Compound  Symmetry  Case  Functional  Remark  Result
Br atom transfer from adsorbed SiBrCH₃ to the Si-terminated C54-TiSi₂(111) surface, leaving SiCH₃*  -  -  RPBE//rev-vdW-DF2  -  activation energy (Ea) relative to the adsorbed reactant state 0.33 eV
Co(0001) (clean surface)  -  reaction Ti(NMe2)4 → C8H23N4Ti* + H* (by C-H scission; Ti(NMe2)4 = tetrakis(dimethylamido)titanium), 0.84 nm² cell, gas at 10 Pa  transition-state theory on optB88-vdW//r2SCAN+rVV10  r2SCAN+rVV10 missed its lab check on sticking probabilities; assumes that the H is carried off; crowded by its periodic images; with estimated vibrations  log₁₀ of the net reaction rate per surface site (s⁻¹) at 150 °C, side reactions ignored 4.2; log₁₀ of the net reaction rate per surface site (s⁻¹) at 250 °C, side reactions ignored 4.2; log₁₀ of the net reaction rate per surface site (s⁻¹) at 350 °C, side reactions ignored 4.1; log₁₀ of the net reaction rate per surface site (s⁻¹) at 450 °C, side reactions ignored 3.9
Cu₂O(100) surface bearing 5.6 bridging OH groups per nm², representing the native oxide of copper  -  reaction O-H* + Ru(PhEt)(Et-chd) → O-Ru(PhEt)(Et-chd·H)* (Ru(PhEt)(Et-chd) = (1-ethyl-1,4-cyclohexadiene)(ethylbenzene)ruthenium), 1.43 nm² cell, gas at 10 Pa  transition-state theory on optB88-vdW//r2SCAN+rVV10  r2SCAN+rVV10 missed its lab check on sticking probabilities; a lower path may exist  decadic logarithm of the reverse reaction rate constant, k in s⁻¹, at 250 °C 5.9
gaseous NiCl2(C2H4)  -  -  ωB97M(2)//PBE0-D3(BJ)  -  relative energy of the broken-symmetry singlet (triplet = 0) 3.8 kJ/mol
gaseous Si(OCH3)3(CH2CH2CH3)  -  -  ωB97X-D3(BJ)  -  dipole moment 1.36 D
amorphous SiO2 with 4.1 OH per nm²  -  etch step (*O)3Si(OH) + H2O(g) + H2O(g) → (*O)2Si(OH)2 + *OH + H2O(g) (H2O breaking the Si-O back bond, with a second H2O as the proton's relay), at the Si that starts bonded to O at 1.60, O at 1.63, O at 1.64 and O at 1.64 Å, whose 1.64 Å bond breaks, 1.45 nm² cell  HSE06-D3(BJ)//r2SCAN+rVV10  one patch of a glass that a learned potential made; one site of one small amorphous model; the surface is metastable, as it has a lower form  calculated band gap of the thin slab before the reaction step, including surface states 7.32 eV; vacuum-aligned HOMO level of the starting slab -9.09 eV; E_LUMO (slab, before reaction, vs. vacuum) -1.78 eV; calculated electronic band gap of the thin slab in the transition structure, with surface states included 7.24 eV; calculated Eg (thin slab with surface states, after the step, any gaseous product desorbed) 7.30 eV; vacuum-referenced energy of the slab's highest occupied state after reaction and desorption of any volatile product -9.15 eV
ZnPt₅P  P4/mmm  r2SCAN structure  r2SCAN + spin-orbit coupling  -  mean Fermi velocity vF 4.93 ×10⁵ m/s
substitutional fluorine impurity (F_O) in amorphous In-Ga-Zn-O of composition In:Ga:Zn = 3:1:1  -  Fermi level at the conduction band minimum, against ½F2 and ½O2  HSE06 (relaxed in HSE06)  a learned potential made the glass; not checked against measurements; some sites trap no further electrons  site-to-site variation (standard deviation) of ΔHf for the defect with charge +1 0.36 eV
m-HfO₂ (P21/c)  -  clamped to the polar phase's (101) plane at +2% biaxial strain, in its own lowest orientation  DFT (PBEsol)  not checked against measurements  orientationally averaged static dielectric constant, clamped cell 18.4; static permittivity normal to the film (at fixed strain, with its long axis at about 45° to the film's normal, its twofold axis in the film's plane and the normal within its obtuse angle) 20.5; tr(ε∞)/3 5.11; smallest eigenvalue of the static εr tensor at zero strain change 15.6; intermediate principal static dielectric constant at constant strain 18.3; largest principal static dielectric constant at fixed strain 21.2
dissociation of adsorbed CH₂ into adsorbed CH and H on the Al/Rh-terminated RhAl(110) surface  -  -  r2SCAN+rVV10//rev-vdW-DF2  not checked against measurements  ΔrE for separately adsorbed species -0.10 eV
Y replacing Al at the 180° (213̄0) DW in wurtzite-phase AlN  -  an IDB* with a kink every 2½ cells, whose step moves those kinks, charge 0, one defect per 123 Å² of wall  r2SCAN on r2SCAN+rVV10 geometries  not checked against measurements  Ea for the wall step through the defect, easier direction 1.192 eV; activation energy for the domain wall to step through the defect (harder direction) 1.219 eV; overall migration barrier of the domain wall past the defect in the easier direction 1.627 eV; highest overall energy barrier for domain-wall motion past the defect in the harder direction 1.670 eV; activation energy for motion of an equal area of pristine domain wall 1.519 eV
non-crystalline In–Ga–Zn oxide with [In]:[Ga]:[Zn] = 4:1:1  -  O atom (bonded to 2 In and 1 Ga; 3.88 Å from the defect) at an O vacancy (charge 0; the missing O was bonded to 1 In, 1 Ga and 2 Zn; nearest metals Ga at 1.6 Å, In at 1.7 Å, Zn at 2.4 Å, Zn at 2.5 Å and Zn at 3.5 Å)  r2SCAN meta-GGA  not checked against measurements; a learned potential made the glass; with the core hole its sign may differ  O 1s binding energy shift in the initial-state approximation, relative to the O mean in the pristine film -0.37 eV; initial-state contribution to the O 1s binding energy shift, referenced to the same atom with no defect present -0.03 eV
rhombohedral AlLaO₃  -  vacancy–nitrogen defect pair (VLa–NO), charge +2, C1 symmetry, local vibrational mode: the highest of 3 found about its light atoms  RPBE at r2SCAN's lattice  its lab check passed, but had no case like this; the structure may be metastable in r2SCAN; further local modes may be missing  harmonic wavenumber 1130 cm⁻¹
gaseous WF(NH2)  -  name: amidofluorotungsten  B2GP-PLYP-D3(BJ)//ωB97X-D3(BJ)  not checked against measurements  vertical detachment energy (VDE) of the anion 1.19 eV
gas-phase dissociative ionization e⁻ + SiH2MeCl → SiH2Me + Cl⁺ + 2 e⁻  -  -  PBE0-D3(BJ)//ωB97X-D3(BJ)  not checked against measurements  minimum energy thermochemically required for the reaction at 0 K 17.67 eV
MoP  P6̄m2  suspended (0001)-oriented film, 0.8 nm in thickness,, 5 atomic layers, both faces Mo-terminated, with 5.5 F atoms/nm² adsorbed in an ordered layer on the top face, 300 K, current along [1-100]  PBEsol on rescaled r2SCAN geometries  not checked against measurements  ballistic conductance per width G/W at -0.2 eV relative to the Fermi level 8.77 G₀/nm; ballistic conductance per width G/W at -0.1 eV relative to the Fermi level 7.58 G₀/nm; ballistic conductance per width G/W at +0.1 eV relative to the Fermi level 6.52 G₀/nm; ballistic conductance per width G/W at +0.2 eV relative to the Fermi level 5.97 G₀/nm